Computed values

| crystal | space group | theory | tuned short-range Fock exchange fraction α [%] | spread of the Wannier function used for tuning [Å²] |
|---|---|---|---|---|
| SbB4As3O16 | I-4 | an optimally tuned hybrid (PBE-based) | 30.2 | 1.47 |
| PbBi<sub>2</sub>Sc<sub>2</sub>SnO<sub>12</sub> | Cmm2, no. 35 | an optimally tuned hybrid (PBE-based) | 22.8 | 0.95 |
| Li<sub>2</sub>MgHfO<sub>4</sub> | P-4m2, no. 115 | an optimally tuned hybrid (PBE-based) | 31.0 | 0.99 |
| Cu<sub>6</sub>SnSi<sub>2</sub>S<sub>9</sub> | Cc, no. 9 | an optimally tuned hybrid (PBE-based) | 25.1 | 3.50 |
| Ag<sub>4</sub>PbHgZn<sub>4</sub>(AsO<sub>4</sub>)<sub>6</sub> | C2, no. 5 | an optimally tuned hybrid (PBE-based) | 43.0 | 0.92 |
| barium copper tin sulfide (BaCu<sub>2</sub>SnS<sub>4</sub>) | P3<sub>1</sub>21, no. 152 | an optimally tuned hybrid (PBE-based) | 26.4 | 0.75 |
| ordered Hg<sub>0.2</sub>Zn<sub>0.8</sub>Te | R3m, no. 160 | an optimally tuned hybrid (PBE-based) | 29.5 | 4.88 |
| ordered Sn<sub>0.75</sub>Ge<sub>0.25</sub>O<sub>2</sub> | Cmmm, no. 65 | an optimally tuned hybrid (PBE-based) | 25.5 | 0.83 |
| Zn2OH(OH) | Pmn21 | an optimally tuned hybrid (PBE-based) | 26.7 | 1.07 |
| ditantalum pentoxide (Ta<sub>2</sub>O<sub>5</sub>) | I4/mmm, no. 139 | an optimally tuned hybrid (PBE-based) | 25.0 | 1.13 |
| ordered Hg<sub>0.75</sub>Zn<sub>0.25</sub>S | I-42m, no. 121 | an optimally tuned hybrid (PBE-based) | 25.1 | 2.45 |
| lithium indate (LiInO<sub>2</sub>) | R-3m, no. 166 | an optimally tuned hybrid (PBE-based) | 23.7 | 1.36 |
| magnesium diarsenate (Mg<sub>2</sub>As<sub>2</sub>O<sub>7</sub>) | P2<sub>1</sub>/c, no. 14 | an optimally tuned hybrid (PBE-based) | 31.9 | 0.85 |
| Li<sub>4</sub>CuGa<sub>2</sub>SbS<sub>8</sub> | P-42m, no. 111 | an optimally tuned hybrid (PBE-based) | 34.6 | 1.86 |
| ordered In<sub>0.25</sub>Al<sub>0.75</sub>S | P6<sub>3</sub>/mmc, no. 194 | an optimally tuned hybrid (PBE-based) | 33.6 | 2.26 |
| Cs<sub>2</sub>AgYCl<sub>6</sub> | Fm-3m, no. 225 | an optimally tuned hybrid (PBE-based) | 45.3 | 1.70 |